Simulation summary

r²SCAN predicts that a Ga atom (neighbours O at 1.82, 1.83, 1.84 and 1.93 Å; nearest metal Ga at 3.05 Å; 2.35 Å from the defect) at an O vacancy (charge +2; the missing O was bonded to 2 Ga and 1 Zn; nearest metals Ga at 1.6 Å, Ga at 2.4 Å, Zn at 2.8 Å, Ga at 3.4 Å and Ga at 3.6 Å) in amorphous Ga-Zn mixed oxide with a molar Ga-to-Zn ratio of 5:1 (remark: not checked against measurements; a learned potential made the glass; without the cell's charged background, about 0.2 eV higher per unit of positive charge; with the core hole its sign may differ) has a Ga 1s XPS binding energy shift (initial-state approximation) referenced to the mean of all Ga sites in the defect-free film of 0.22 eV and an initial-state ΔBE(Ga 1s) vs. the same atom without the defect of 0.66 eV.

r²SCAN gives a Ga atom (bonded to 4 O; 2.74 Å from the defect) at an O vacancy (charge +2; the missing O was bonded to 4 In; nearest metals In at 2.2 Å, In at 2.4 Å, In at 2.6 Å, Ga at 2.7 Å and In at 2.8 Å) in amorphous In-Ga-Zn oxide (In:Ga:Zn = 2:3:1) (remark: not checked against measurements; a learned potential made the glass; without the cell's charged background, about 0.2 eV higher per unit of positive charge; with the core hole its sign may differ) a Ga 1s XPS binding energy shift (initial-state approximation) referenced to the mean of all Ga sites in the defect-free film of 0.39 eV and an initial-state ΔBE(Ga 1s) vs. the same atom without the defect of 0.32 eV.

r²SCAN predicts that a Ga atom (bonded to 4 O; 3.59 Å from the defect) at interstitial H (charge -1; as a hydroxyl; nearest metals Ga at 2.3 Å, Zn at 2.6 Å, Zn at 2.7 Å, Ga at 2.7 Å and Ga at 3.4 Å) in amorphous Ga-Zn mixed oxide with a molar Ga-to-Zn ratio of 1:5 (remark: not checked against measurements; a learned potential made the glass; metals trap two of the electrons, and in HSE06 such forms are almost never as stable as charge +1; without the cell's charged background, about 0.2 eV higher per unit of positive charge; with the core hole its sign may differ) has a Ga 1s XPS binding energy shift (initial-state approximation) referenced to the mean of all Ga sites in the defect-free film of 0.14 eV and an initial-state ΔBE(Ga 1s) vs. the same atom without the defect of 0.04 eV.

r²SCAN gives a Ga atom (bonded to 5 O; to 4 O without the defect; 2.90 Å from the defect) at interstitial H (charge -1; as a hydroxyl; nearest metals Ga at 2.6 Å, In at 2.7 Å, Ga at 2.8 Å, Ga at 2.9 Å and Ga at 3.2 Å) in amorphous In-Ga mixed oxide with a molar In-to-Ga ratio of 1:5 (remark: not checked against measurements; a learned potential made the glass; metals trap two of the electrons, and in HSE06 such forms are almost never as stable as charge +1; includes a lasting rearrangement of the glass; without the cell's charged background, about 0.2 eV higher per unit of positive charge; with the core hole its sign may differ) a Ga 1s XPS binding energy shift (initial-state approximation) referenced to the mean of all Ga sites in the defect-free film of -0.01 eV and an initial-state ΔBE(Ga 1s) vs. the same atom without the defect of -0.04 eV.

r²SCAN predicts that a Ga atom (bonded to 4 O; 3.47 Å from the defect) at an O vacancy holding one H (charge -1; as H on metal; the missing O was bonded to 2 Ga and 1 Zn; nearest metals Ga at 1.2 Å, Ga at 1.7 Å, Zn at 2.7 Å, Ga at 3.5 Å and Zn at 3.6 Å) in amorphous Ga-Zn oxide (Ga:Zn = 1:1) (remark: not checked against measurements; a learned potential made the glass; metals trap two of the electrons; without the cell's charged background, about 0.2 eV higher per unit of positive charge; with the core hole its sign may differ) has a Ga 1s XPS binding energy shift (initial-state approximation) referenced to the mean of all Ga sites in the defect-free film of 0.50 eV and an initial-state ΔBE(Ga 1s) vs. the same atom without the defect of 0.14 eV.

r²SCAN gives a Ga atom (bonded to 4 O; 3.80 Å from the defect) at interstitial H (charge -1; as H on metal; nearest metals Ga at 1.7 Å, In at 2.1 Å, Zn at 3.5 Å, Ga at 3.6 Å and Ga at 3.8 Å) in amorphous In-Ga-Zn oxide (In:Ga:Zn = 1:2:1) (remark: not checked against measurements; a learned potential made the glass; usually not the lowest form at this charge; includes a lasting rearrangement of the glass; without the cell's charged background, about 0.2 eV higher per unit of positive charge; with the core hole its sign may differ) a Ga 1s XPS binding energy shift (initial-state approximation) referenced to the mean of all Ga sites in the defect-free film of -0.17 eV and an initial-state ΔBE(Ga 1s) vs. the same atom without the defect of -0.02 eV.

r²SCAN predicts that a Ga atom (bonded to 5 O; to 4 O without the defect; 2.52 Å from the defect) at interstitial H (charge -1; as a hydroxyl; nearest metals Ga at 2.3 Å, Ga at 2.5 Å, Ga at 2.5 Å, Zn at 3.0 Å and Zn at 3.5 Å) in amorphous Ga-Zn mixed oxide with a molar Ga-to-Zn ratio of 1:2 (remark: not checked against measurements; a learned potential made the glass; metals trap two of the electrons, and in HSE06 such forms are almost never as stable as charge +1; without the cell's charged background, about 0.2 eV higher per unit of positive charge; with the core hole its sign may differ) has a Ga 1s XPS binding energy shift (initial-state approximation) referenced to the mean of all Ga sites in the defect-free film of 0.04 eV and an initial-state ΔBE(Ga 1s) vs. the same atom without the defect of -0.23 eV.

r²SCAN predicts that a Ga atom (bonded to 4 O; 2.90 Å from the defect) at interstitial H (charge -1; as H on metal; nearest metals Ga at 1.6 Å, Ga at 2.9 Å, In at 2.9 Å, In at 3.0 Å and Ga at 3.2 Å) in amorphous In-Ga mixed oxide with a molar In-to-Ga ratio of 3:1 (remark: not checked against measurements; a learned potential made the glass; usually not the lowest form at this charge; without the cell's charged background, about 0.2 eV higher per unit of positive charge; with the core hole its sign may differ) has a Ga 1s XPS binding energy shift (initial-state approximation) referenced to the mean of all Ga sites in the defect-free film of -0.10 eV and an initial-state ΔBE(Ga 1s) vs. the same atom without the defect of -0.07 eV.

r²SCAN gives a Ga atom (bonded to 5 O; 2.98 Å from the defect) at an O vacancy (charge 0; the missing O was bonded to 3 Ga; nearest metals Ga at 1.4 Å, Ga at 1.8 Å, Ga at 2.2 Å, Ga at 2.8 Å and Ga at 3.0 Å) in amorphous Ga2O3 (remark: not checked against measurements; a learned potential made the glass; with the core hole its sign may differ) a Ga 1s XPS binding energy shift (initial-state approximation) referenced to the mean of all Ga sites in the defect-free film of -0.01 eV and an initial-state ΔBE(Ga 1s) vs. the same atom without the defect of 0.11 eV.

r²SCAN gives a Ga atom (bonded to 4 O; 3.57 Å from the defect) at an O vacancy (charge +2; the missing O was bonded to 1 In, 2 Ga and 1 Zn; nearest metals Ga at 1.9 Å, Zn at 2.2 Å, In at 2.3 Å, Ga at 2.4 Å and Ga at 3.5 Å) in amorphous In-Ga-Zn oxide (In:Ga:Zn = 1:4:1) (remark: not checked against measurements; a learned potential made the glass; includes a lasting rearrangement of the glass; without the cell's charged background, about 0.2 eV higher per unit of positive charge; with the core hole its sign may differ) a Ga 1s XPS binding energy shift (initial-state approximation) referenced to the mean of all Ga sites in the defect-free film of -0.35 eV and an initial-state ΔBE(Ga 1s) vs. the same atom without the defect of -0.01 eV.

r²SCAN gives a Ga atom (bonded to 4 O; 3.74 Å from the defect) at an O vacancy with one H 2.0 Å away (charge -1; as H on metal; the missing O was bonded to 3 In; the metals nearest to the vacant site are In at 1.7 Å, In at 1.7 Å, In at 2.2 Å, Ga at 3.6 Å and Ga at 3.6 Å) in non-crystalline In–Ga–Zn oxide with [In]:[Ga]:[Zn] = 3:1:2 (remark: not checked against measurements; a learned potential made the glass; metals trap two of the electrons, and in HSE06 such forms are almost never as stable as charge +1; without the cell's charged background, about 0.2 eV higher per unit of positive charge; with the core hole its sign may differ) a Ga 1s XPS binding energy shift (initial-state approximation) referenced to the mean of all Ga sites in the defect-free film of 0.46 eV and an initial-state ΔBE(Ga 1s) vs. the same atom without the defect of 0.12 eV.

r²SCAN gives a Ga atom (bonded to 5 O; 3.56 Å from the defect) at interstitial H (charge -1; as H on metal; nearest metals In at 1.8 Å, In at 2.3 Å, In at 2.7 Å, In at 3.0 Å and Ga at 3.2 Å) in non-crystalline In–Ga–Zn oxide with [In]:[Ga]:[Zn] = 3:1:1 (remark: not checked against measurements; a learned potential made the glass; usually not the lowest form at this charge; without the cell's charged background, about 0.2 eV higher per unit of positive charge; with the core hole its sign may differ) a Ga 1s XPS binding energy shift (initial-state approximation) referenced to the mean of all Ga sites in the defect-free film of 0.19 eV and an initial-state ΔBE(Ga 1s) vs. the same atom without the defect of 0.05 eV.

r²SCAN gives a Ga atom (bonded to 5 O; 2.96 Å from the defect) at an O vacancy holding two H (charge 0; as two H on metals; the missing O was bonded to 2 Ga and 1 Zn; nearest metals Ga at 1.6 Å, Ga at 2.1 Å, Zn at 2.1 Å, Ga at 3.2 Å and In at 3.5 Å) in non-crystalline In–Ga–Zn oxide with [In]:[Ga]:[Zn] = 10:1:1 (remark: not checked against measurements; a learned potential made the glass; includes a lasting rearrangement of the glass; with the core hole its sign may differ) a Ga 1s XPS binding energy shift (initial-state approximation) referenced to the mean of all Ga sites in the defect-free film of -0.03 eV and an initial-state ΔBE(Ga 1s) vs. the same atom without the defect of -0.17 eV.

r²SCAN gives a Ga atom (neighbours O at 1.82, 1.87 and 1.89 Å; H at 1.59 Å; nearest metal Zn at 2.95 Å; 1.59 Å from the defect) at an O vacancy holding one H (charge +1; as H on metal; the missing O was bonded to 2 Ga and 1 Zn; nearest metals Ga at 1.9 Å, Zn at 2.0 Å, Ga at 2.5 Å, Ga at 2.5 Å and Zn at 3.5 Å) in amorphous Ga-Zn mixed oxide with a molar Ga-to-Zn ratio of 2:1 (remark: not checked against measurements; a learned potential made the glass; includes a lasting rearrangement of the glass; without the cell's charged background, about 0.2 eV higher per unit of positive charge; with the core hole its sign may differ) a Ga 1s XPS binding energy shift (initial-state approximation) referenced to the mean of all Ga sites in the defect-free film of 0.51 eV and an initial-state ΔBE(Ga 1s) vs. the same atom without the defect of 0.42 eV.

r²SCAN predicts that a Ga atom (bonded to 5 O; 3.96 Å from the defect) at interstitial H (charge -1; as a hydroxyl; nearest metals In at 2.4 Å, Ga at 2.5 Å, In at 2.8 Å, In at 2.8 Å and In at 3.2 Å) in non-crystalline In–Ga–Zn oxide with [In]:[Ga]:[Zn] = 2:1:1 (remark: not checked against measurements; a learned potential made the glass; it may ionize in a larger cell; metals trap two of the electrons, and in HSE06 such forms are almost never as stable as charge +1; includes a lasting rearrangement of the glass; without the cell's charged background, about 0.2 eV higher per unit of positive charge; with the core hole its sign may differ) has a Ga 1s XPS binding energy shift (initial-state approximation) referenced to the mean of all Ga sites in the defect-free film of -0.19 eV and an initial-state ΔBE(Ga 1s) vs. the same atom without the defect of 0.06 eV.

r²SCAN gives a Ga atom (bonded to 4 O; to 5 O without the defect; 2.23 Å from the defect) at an O vacancy (charge +2; the missing O was bonded to 1 In and 3 Ga; nearest metals Ga at 2.2 Å, Ga at 2.3 Å, Ga at 2.3 Å, In at 2.7 Å and Ga at 3.0 Å) in amorphous In-Ga mixed oxide with a molar In-to-Ga ratio of 1:1 (remark: not checked against measurements; a learned potential made the glass; without the cell's charged background, about 0.2 eV higher per unit of positive charge; with the core hole its sign may differ) a Ga 1s XPS binding energy shift (initial-state approximation) referenced to the mean of all Ga sites in the defect-free film of 0.51 eV and an initial-state ΔBE(Ga 1s) vs. the same atom without the defect of 0.48 eV.